Calculated properties

Crystal; Symmetry; Theory; Remark; Largest atomic moment [μB]; Magnetisation [T]; Lead of parallel spins over the best other order [meV per magnetic atom]
Cs3F6Ni; C2/m, #12; r2SCAN+U; the magnetic order is undecided; 0.91; 0.06; 0.0
FeHfO3; Pnma; r2SCAN+U; -; 3.41; 0.00; -21
CsNp2O7; Pc; DFT (r2SCAN); -; 0.95; 0.00; -10
Ba11Gd4O17; P-1, #2; DFT (r2SCAN); -; 6.86; 0.00; -2